{"compound": "polar orthorhombic (Pca21) HfO2 with Ti on 6.25% of the cation sites", "system": "(111) film at +2% biaxial strain, one quasi-random Hf30Ti2O64 cell", "method": "DFT-PBEsol", "remark": "not checked against measurements", "theoretical band gap (counting any defect levels) [eV]": 2.98}